Simulation summary

As_Ir defect 0.3 Å beneath the Al/Ir-terminated (110) surface of IrAl, off-site relaxation of As
functional: rev-vdW-DF2
signed vertical distance of As above the clean slab's top atoms: 1.45 angstrom
off-site displacement of As: 2.10 angstrom
distance between As and the closest Ir atom: 2.42 angstrom
distance between As and the closest Al atom: 2.65 angstrom
Bader charge of the arsenic atom: -0.56 e
maximum host-atom displacement: 0.16 angstrom

arsenic incorporated at one Al lattice site 4.7 Å beneath the Al-terminated (001) surface of CuAl$_{2}$ (θ)
functional: rev-vdW-DF2
signed vertical distance of As above the clean slab's top atoms: -4.69 angstrom
off-site displacement of As: 0.08 angstrom
distance between As and the closest Cu atom: 2.60 angstrom
distance between As and the closest Al atom: 2.62 angstrom
Bader charge of the arsenic atom: -0.79 e
maximum host-atom displacement: 0.11 angstrom

As substituting for one Al atom at a depth of 2.1 Å in Al/Ru-terminated RuAl(110)
functional: rev-vdW-DF2
signed vertical distance of As above the clean slab's top atoms: -2.13 angstrom
off-site displacement of As: 0.01 angstrom
distance between As and the closest Ru atom: 2.51 angstrom
distance between As and the closest Al atom: 3.04 angstrom
Bader charge of the arsenic atom: 0.05 e
maximum host-atom displacement: 0.10 angstrom

As-doped Mo(100) (one substitutional dopant, site 4.6 Å below the surface)
functional: rev-vdW-DF2
signed vertical distance of As above the clean slab's top atoms: -4.59 angstrom
off-site displacement of As: 0.01 angstrom
distance between As and the closest Mo atom: 2.72 angstrom
Bader charge of the arsenic atom: -0.68 e
maximum host-atom displacement: 0.06 angstrom

As in place of one N atom 2.4 Å below the N-terminated ε-TaN(10-11) surface
functional: rev-vdW-DF2
signed vertical distance of As above the clean slab's top atoms: -2.28 angstrom
off-site displacement of As: 0.15 angstrom
distance between As and the closest Ta atom: 2.32 angstrom
distance between As and the closest N atom: 2.73 angstrom
Bader charge of the arsenic atom: -0.86 e
maximum host-atom displacement: 0.39 angstrom

As-doped Ti(0001) (one substitutional dopant, site 4.5 Å below the surface)
functional: rev-vdW-DF2
remark: magnetic, but relaxed without spin
signed vertical distance of As above the clean slab's top atoms: -4.51 angstrom
off-site displacement of As: 0.02 angstrom
distance between As and the closest Ti atom: 2.79 angstrom
Bader charge of the arsenic atom: -1.66 e
maximum host-atom displacement: 0.23 angstrom

As_W in the outermost atomic layer of W(110)
functional: rev-vdW-DF2
signed vertical distance of As above the clean slab's top atoms: 0.28 angstrom
off-site displacement of As: 0.28 angstrom
distance between As and the closest W atom: 2.77 angstrom
Bader charge of the arsenic atom: -0.61 e
maximum host-atom displacement: 0.04 angstrom

As_Si defect 5.0 Å beneath the Ni/Si-terminated (010) surface of NiSi, b < a < c setting
functional: rev-vdW-DF2
signed vertical distance of As above the clean slab's top atoms: -4.95 angstrom
off-site displacement of As: 0.04 angstrom
distance between As and the closest Ni atom: 2.31 angstrom
distance between As and the closest Si atom: 2.74 angstrom
Bader charge of the arsenic atom: -0.05 e
maximum host-atom displacement: 0.09 angstrom

As in place of one Ni atom 1.4 Å below the Al-terminated NiAl(100) surface
functional: rev-vdW-DF2
remark: metastable, as the impurity lies over 1 eV lower away from the site
signed vertical distance of As above the clean slab's top atoms: -1.49 angstrom
off-site displacement of As: 0.14 angstrom
distance between As and the closest Al atom: 2.58 angstrom
distance between As and the closest Ni atom: 2.64 angstrom
Bader charge of the arsenic atom: -1.58 e
maximum host-atom displacement: 0.27 angstrom

As in place of one N atom in the top plane of the TiN(100) surface, off-site relaxation of As
functional: rev-vdW-DF2
signed vertical distance of As above the clean slab's top atoms: 1.26 angstrom
off-site displacement of As: 1.26 angstrom
distance between As and the closest Ti atom: 2.61 angstrom
Bader charge of the arsenic atom: -1.19 e
maximum host-atom displacement: 0.13 angstrom

As-doped Ir(111) (one substitutional dopant, site 4.4 Å below the surface)
functional: rev-vdW-DF2
signed vertical distance of As above the clean slab's top atoms: -4.40 angstrom
off-site displacement of As: 0.00 angstrom
distance between As and the closest Ir atom: 2.74 angstrom
Bader charge of the arsenic atom: 0.38 e
maximum host-atom displacement: 0.05 angstrom

one arsenic atom incorporated on the tungsten sublattice of tetragonal WSi$_{2}$ at 3.1 Å below the silicon-terminated (112) face, off-site relaxation of As
functional: rev-vdW-DF2
remark: metastable, as a structure with a displaced host atom lies lower
signed vertical distance of As above the clean slab's top atoms: -2.26 angstrom
off-site displacement of As: 0.88 angstrom
distance between As and the closest Si atom: 2.59 angstrom
distance between As and the closest W atom: 2.68 angstrom
Bader charge of the arsenic atom: -0.37 e
maximum host-atom displacement: 0.88 angstrom

As in place of one Si atom 4.5 Å below the Si-terminated hexagonal MoSi2(10-11) surface
functional: rev-vdW-DF2
signed vertical distance of As above the clean slab's top atoms: -4.51 angstrom
off-site displacement of As: 0.02 angstrom
distance between As and the closest Mo atom: 2.58 angstrom
distance between As and the closest Si atom: 2.64 angstrom
Bader charge of the arsenic atom: -0.48 e
maximum host-atom displacement: 0.13 angstrom

Si-terminated TaSi$_{2}$(10$\bar{1}$2) with one Ta atom 4.2 Å below the surface replaced by As
functional: rev-vdW-DF2
remark: metastable, as a structure with a displaced host atom lies lower
signed vertical distance of As above the clean slab's top atoms: -3.86 angstrom
off-site displacement of As: 0.71 angstrom
distance between As and the closest Si atom: 2.48 angstrom
distance between As and the closest Ta atom: 2.71 angstrom
Bader charge of the arsenic atom: -0.47 e
maximum host-atom displacement: 0.41 angstrom

one As-for-Si substitution 4.6 Å deep in NiSi$_{2}$(111) with Si termination
functional: rev-vdW-DF2
signed vertical distance of As above the clean slab's top atoms: -4.59 angstrom
off-site displacement of As: 0.03 angstrom
distance between As and the closest Ni atom: 2.42 angstrom
distance between As and the closest Si atom: 2.76 angstrom
Bader charge of the arsenic atom: -0.09 e
maximum host-atom displacement: 0.08 angstrom

one As-for-Al substitution 4.0 Å deep in Al$_{3}$Ti(110) with Al termination
functional: rev-vdW-DF2
signed vertical distance of As above the clean slab's top atoms: -3.97 angstrom
off-site displacement of As: 0.01 angstrom
distance between As and the closest Ti atom: 2.57 angstrom
distance between As and the closest Al atom: 2.92 angstrom
Bader charge of the arsenic atom: -1.32 e
maximum host-atom displacement: 0.15 angstrom

arsenic substituted for one ruthenium atom 2.2 Å beneath the CsCl-type RuSi(110) surface terminated by both ruthenium and silicon
functional: rev-vdW-DF2
remark: metastable, as a structure with a displaced host atom lies lower
signed vertical distance of As above the clean slab's top atoms: -1.80 angstrom
off-site displacement of As: 0.43 angstrom
distance between As and the closest Ru atom: 2.53 angstrom
distance between As and the closest Si atom: 2.62 angstrom
Bader charge of the arsenic atom: -0.11 e
maximum host-atom displacement: 0.54 angstrom

TiAl(110) (γ phase, Al termination) with As on one top-plane Al site, Miller indices refer to the four-atom cell
functional: rev-vdW-DF2
signed vertical distance of As above the clean slab's top atoms: -0.16 angstrom
off-site displacement of As: 0.16 angstrom
distance between As and the closest Al atom: 2.63 angstrom
distance between As and the closest Ti atom: 2.71 angstrom
Bader charge of the arsenic atom: -1.44 e
maximum host-atom displacement: 0.06 angstrom

As occupying a single Si vacancy 1.4 Å below the MnP-type RhSi(011) surface with Si termination, b < a < c setting
functional: rev-vdW-DF2
signed vertical distance of As above the clean slab's top atoms: -1.35 angstrom
off-site displacement of As: 0.12 angstrom
distance between As and the closest Rh atom: 2.44 angstrom
distance between As and the closest Si atom: 2.59 angstrom
Bader charge of the arsenic atom: 0.06 e
maximum host-atom displacement: 0.20 angstrom

Al-terminated Al$_{3}$Ta(110) with one Ta atom 4.0 Å below the surface replaced by As, off-site relaxation of As
functional: rev-vdW-DF2
signed vertical distance of As above the clean slab's top atoms: -2.72 angstrom
off-site displacement of As: 1.26 angstrom
distance between As and the closest Al atom: 2.58 angstrom
distance between As and the closest Ta atom: 3.01 angstrom
Bader charge of the arsenic atom: -1.48 e
maximum host-atom displacement: 0.92 angstrom

As in place of one Si atom in the top plane of the Si-terminated IrSi(011) surface, axes b < a < c
functional: rev-vdW-DF2
signed vertical distance of As above the clean slab's top atoms: 0.42 angstrom
off-site displacement of As: 0.42 angstrom
distance between As and the closest Ir atom: 2.55 angstrom
distance between As and the closest Si atom: 2.78 angstrom
Bader charge of the arsenic atom: 0.17 e
maximum host-atom displacement: 0.12 angstrom

As-doped Cu(110) (one substitutional dopant, site 2.5 Å below the surface)
functional: rev-vdW-DF2
signed vertical distance of As above the clean slab's top atoms: -2.49 angstrom
off-site displacement of As: 0.02 angstrom
distance between As and the closest Cu atom: 2.56 angstrom
Bader charge of the arsenic atom: -0.22 e
maximum host-atom displacement: 0.09 angstrom

As_Pt in the outermost atomic layer of Pt(111)
functional: rev-vdW-DF2
signed vertical distance of As above the clean slab's top atoms: -0.08 angstrom
off-site displacement of As: 0.15 angstrom
distance between As and the closest Pt atom: 2.66 angstrom
Bader charge of the arsenic atom: 0.43 e
maximum host-atom displacement: 0.07 angstrom

substitutional As on one Si site 4.4 Å below the Si-terminated C54-TiSi$_{2}$(111) surface, a < b < c setting
functional: rev-vdW-DF2
remark: the clean surface is partly reconstructed
signed vertical distance of As above the clean slab's top atoms: -4.37 angstrom
off-site displacement of As: 0.03 angstrom
distance between As and the closest Ti atom: 2.54 angstrom
distance between As and the closest Si atom: 2.54 angstrom
Bader charge of the arsenic atom: -0.85 e
maximum host-atom displacement: 0.12 angstrom

As substituting for one Al atom in the top layer of Al/Rh-terminated RhAl(110)
functional: rev-vdW-DF2
signed vertical distance of As above the clean slab's top atoms: 0.29 angstrom
off-site displacement of As: 0.29 angstrom
distance between As and the closest Rh atom: 2.58 angstrom
distance between As and the closest Al atom: 3.02 angstrom
Bader charge of the arsenic atom: -0.05 e
maximum host-atom displacement: 0.07 angstrom